Cr4Fe5 (I4/mmm), (110) surface, slab thickness = 11.8 Å; DFT (PBEsol); net spin moment: 1.11 μB/atom
cinnabar-type cadmium telluride; DFT (PBEsol); calculated highest occupied to lowest unoccupied eigenvalue gap: 0.093 eV
ordered Ba0.75Sr0.25, (001)-cut slab, approx. thickness: 14 Å, orientation: {110} (parent cubic basis), substitution: Ca for outermost Ba; DFT (PBEsol); mean NN distance: 3.874 Å; geometric thickness (center to center of the outermost atoms): 9.902 Å; nearest-neighbour separation between a substitutional atom and the host film: 3.804 Å
Y4IrIn (F-43m); HSE06 hybrid DFT; density of states N(E) averaged over approximately EF ± 0.4 eV: 0.617 states/eV per atom
Ge7SSe3Te3 (Cm), Bi substituting for Ge (site 2 of 7), 1 in 28; r2SCAN meta-GGA; ΔE_sub: 0.56 eV
LuTeH (P-6m2); r2SCAN+D3(BJ)-ATM+SOC; direction-averaged hole mass mh (harmonic mean): 0.185 mₑ
Hf2NiSi2 (P4/mbm), (100) surface, slab thickness = 12.3 Å; r2SCAN meta-GGA; mean NN distance: 2.484 Å; film thickness measured between the outermost atomic centers: 11.40 Å; shortest nearest-neighbor distance: 2.291 Å
NaLi2LaP2 (P-3m1), (11-20) surface, 8.6 Å film; r2SCAN meta-GGA; electron affinity: 2.35 eV
CaNi2In2 (C2/m), (001) surface, slab thickness = 9.7 Å; r2SCAN meta-GGA; mean NN distance: 2.551 Å; film thickness measured between the outermost atomic centers: 8.900 Å; shortest nearest-neighbor distance: 2.393 Å
V3B3C (Cmcm), (001) surface, slab thickness = 4.4 Å; optB88-vdW (remark: doubtful: it includes the strain energy of another functional's geometry); surface formation energy: 3.68 J/m²
Mo2Ni (I4/mcm), (101) surface, 3.7 Å film; MACE-MPA-0 (machine-learned potential); surface formation energy: 2.42 J/m²
NaPbIrH6 (F-43m); r2SCAN meta-GGA; enthalpy of formation: -0.22 eV/atom
YClBr2 (C2/m); HLE17 (remark: doubtful); conduction-band effective mass: 2.09 mₑ
TiMoGe4 (C2/m), Zr substituting for Ti, 1 in 6; r2SCAN+D3(BJ) (remark: doubtful: it includes the strain energy of another functional's geometry); ΔE_sub: -0.03 eV
Ti2Fe3Sb2 (R3m), (11-20) surface, slab thickness = 10.4 Å; HSE06 hybrid DFT; calculated minimum direct band gap: 0.569 eV
Rh3Pt (P63/mmc), neutral point defect Rh_Pt, 24-atom supercell; DFT (PBEsol); density of states N(E) averaged over approximately EF ± 0.4 eV: 1.752 states/eV per atom
Ba2Sc2Sb2P (I4/mmm), (100) surface, 4.9 Å film; MACE-MPA-0 (machine-learned potential); surface formation energy: 0.53 J/m²
SrAg2GaS4 (I-42m), (100) surface, slab thickness = 13.5 Å; HISS (remark: doubtful: the cells may differ in a second way, such as a distortion that only some of them made, so their differences needn't come from the stated change); density of states N(E) averaged over approximately EF ± 0.2 eV: 0.324 states/eV per atom
GaAl5Sb6 (R3), neutral point defect H_i, 48-atom supercell; HSE06 hybrid DFT (remark: doubtful: the k-mesh, or the interpolation on it, may be too coarse); calculated largest energy gap near the Fermi level: 1.188 eV
silicon diarsenide, neutral point defect V_Si (site 1 of 2) in a sheet, 48-atom supercell; DFT-LDA; calculated largest energy gap near the Fermi level: 0.539 eV; calculated highest occupied to lowest unoccupied eigenvalue gap: 0.322 eV
Mg2AgGaS4 (I-42m), (100) surface, slab thickness = 5.7 Å; DFT (PBEsol); electron affinity: 4.37 eV
Rb2MgZn2Se4 (C2/m), (010) surface, slab thickness = 8.0 Å; HSE06 hybrid DFT; calculated band gap: 2.32 eV
SrAgIn2 (R-3m), (11-20) surface, 9.3 Å film; r2SCAN meta-GGA; surface formation energy: 0.70 J/m²
ordered Hf0.5Zr0.5O2 (I41/amd), (110) surface, slab thickness = 3.6 Å; DFT-LDA (remark: doubtful: it includes the strain energy of another functional's geometry); surface formation energy: 1.32 J/m²
Pt3Si (C2/m), (110) surface, 9.1 Å film; r2SCAN meta-GGA; density of states N(E) averaged over approximately EF ± 0.2 eV: 0.556 states/eV per atom
Ca6ZnAl (I4/mmm), (100) surface, slab thickness = 5.3 Å; WC (remark: doubtful: it includes the strain energy of another functional's geometry); surface formation energy: 0.76 J/m²
CuFeCl3Br (P1), neutral Cl vacancy (site 3 of 3), 24-atom cell; r2SCAN meta-GGA; calculated largest energy gap near the Fermi level: 0.606 eV; calculated highest occupied to lowest unoccupied eigenvalue gap: 0.062 eV
Ba2CaUO6 (P21/c); r2SCAN+D3(BJ); calculated band gap: 2.46 eV
Sr2PtZn3Ga4 (P-4m2), neutral point defect Pt_Zn (5-fold site), 30-site supercell, all Δμ = 0 relative to the elemental phases; HSE06 hybrid DFT (remark: doubtful: it includes the strain energy of another functional's geometry); formation enthalpy: -1.73 eV
SrCo4Ge6 (I-42m), (001) surface, 12.8 Å film; DFT (PBEsol); vacuum work function: 4.18 eV
MgPtAl (Pnma), neutral point defect V_Pt, 24-site supercell, all Δμ = 0 relative to the elemental phases; r2SCAN meta-GGA; formation enthalpy: 3.16 eV
CsCl-type RhIn (Pm-3m), Ta substituting for Rh, 12.5% Ta; revTPSS; density of states N(E) averaged over approximately EF ± 0.4 eV: 0.622 states/eV per atom